{"formula": "W2SeTe3", "sg": "#187", "case": "neutral selenium on the tungsten site (site 3 of 3), 48-atom cell, from the pure elements", "xc": "rVV10", "energy of formation [eV]": 1.9}
{"formula": "InGaSb2", "sg": "#160", "case": "neutral antimony on the gallium site (site 1 of 2), 32-atom cell, from the pure elements", "xc": "HSE06", "remark": "doubtful: it includes the strain energy of another functional's geometry", "energy of formation [eV]": 1.8}
{"formula": "WSSe", "sg": "#51", "case": "neutral tungsten vacancy (next to 4 S and 2 Se), 24-atom cell, from the pure elements", "xc": "r²SCAN+rVV10", "remark": "doubtful: it includes the strain energy of another functional's geometry", "energy of formation [eV]": 5.8}
{"formula": "Ti3VMn4", "sg": "#123", "case": "neutral vanadium on the manganese site (8-fold site), 32-atom cell, from the pure elements", "xc": "PET-OMat-S (machine-learned potential)", "energy of formation [eV]": 1.1}
{"formula": "Cd2Hg3ZnS6", "sg": "P3m1", "case": "neutral S vacancy (site 5 of 6), 48-atom cell, from the pure elements", "xc": "PBEsol", "energy of formation [eV]": 2.0}
{"formula": "In3PSb2", "sg": "#164", "case": "neutral indium self-interstitial, 24-atom cell, from the pure elements", "xc": "MS-PBEl", "remark": "doubtful: it includes the strain energy of another functional's geometry", "energy of formation [eV]": 1.1}
{"formula": "Ba2MgZn3Al4", "sg": "#115", "case": "neutral aluminum self-interstitial, 30-atom cell, from the pure elements", "xc": "BEEF-vdW", "remark": "doubtful: it includes the strain energy of another functional's geometry", "energy of formation [eV]": 0.6}
{"formula": "KAcCl4", "sg": "#123", "case": "neutral hydrogen at an interstitial site, 24-atom cell, from the pure elements", "xc": "MACE-MPA-0 (machine-learned potential)", "energy of formation [eV]": 1.9}
{"formula": "Pb4Sn3S5Se2", "sg": "#8", "case": "neutral sulfur on the lead site (site 1 of 4), 42-atom cell, from the pure elements", "xc": "r2SCAN", "energy of formation [eV]": 2.0}
{"formula": "MgSnO2", "sg": "#39", "case": "neutral copper at an interstitial site, 32-atom cell, from the pure elements", "xc": "r2SCAN", "remark": "doubtful: it includes the strain energy of another functional's geometry", "energy of formation [eV]": 2.0}
{"formula": "Nb4NiInC2", "sg": "#187", "case": "neutral indium on the niobium site (site 2 of 2), 32-atom cell, from the pure elements", "xc": "PBEsol", "energy of formation [eV]": 2.4}
{"formula": "Zr3TaN2", "sg": "#63", "case": "neutral oxygen at an interstitial site, 24-atom cell, from the pure elements", "xc": "HSE06", "remark": "doubtful: it includes the strain energy of another functional's geometry", "energy of formation [eV]": -4.1}
{"formula": "LaCuZnGa2", "sg": "#119", "case": "neutral copper on the gallium site, 25-atom cell, from the pure elements", "xc": "HSE06", "remark": "doubtful: it includes the strain energy of another functional's geometry", "energy of formation [eV]": 1.1}
{"formula": "MgLa2Ni4Sb3", "sg": "#115", "case": "neutral lanthanum vacancy, 30-atom cell, from the pure elements", "xc": "PBEsol", "energy of formation [eV]": 3.9}
{"formula": "ScZnVO4", "sg": "#74", "case": "neutral vanadium vacancy, 28-atom cell, from the pure elements", "xc": "r2SCAN", "energy of formation [eV]": 4.5}
{"formula": "hexagonal lithium potassium sulfate", "case": "neutral oxygen vacancy (2-fold site), 42-atom cell, from the pure elements", "xc": "LDA", "remark": "doubtful: it includes the strain energy of another functional's geometry", "energy of formation [eV]": 3.6}
{"formula": "Sr3AuIn3Ge2", "sg": "P31m", "case": "neutral In-on-Ge antisite, 27-atom cell, from the pure elements", "xc": "LDA", "remark": "doubtful: it includes the strain energy of another functional's geometry", "energy of formation [eV]": 0.5}
{"formula": "Au2AgInSb", "sg": "#156", "case": "neutral silver on the antimony site, 30-atom cell, from the pure elements", "xc": "PET-OMat-S (machine-learned potential)", "energy of formation [eV]": 0.4}
{"formula": "Ba2Bi2S5", "sg": "#12", "case": "neutral hydrogen at an interstitial site, 36-atom cell, from the pure elements", "xc": "r²SCAN+SOC", "remark": "doubtful: it includes the strain energy of another functional's geometry", "energy of formation [eV]": 0.7}
{"formula": "SnGe7Si4", "sg": "Pm", "case": "neutral Ge vacancy (site 2 of 7), 24-atom cell, from the pure elements", "xc": "LDA", "remark": "doubtful: it includes the strain energy of another functional's geometry", "energy of formation [eV]": 2.4}
{"formula": "Sc2HfIn3", "sg": "#123", "case": "neutral scandium vacancy, 24-atom cell, from the pure elements", "xc": "SevenNet-l3i5 (machine-learned potential)", "energy of formation [eV]": 1.4}
{"formula": "AsNbO4", "sg": "#7", "case": "neutral oxygen vacancy (site 1 of 4), 24-atom cell, from the pure elements", "xc": "MS-PBEl", "remark": "doubtful: it includes the strain energy of another functional's geometry", "energy of formation [eV]": 3.8}
{"formula": "GaAl3N3P", "sg": "#38", "case": "neutral nitrogen on the phosphorus site, 64-atom cell, from the pure elements", "xc": "BEEF-vdW", "remark": "doubtful: it includes the strain energy of another functional's geometry", "energy of formation [eV]": -3.1}
{"formula": "IrNi8", "sg": "I4/mmm", "case": "neutral H interstitial, 27-atom cell, Ni-rich", "xc": "r2SCAN", "energy of formation [eV]": 0.3}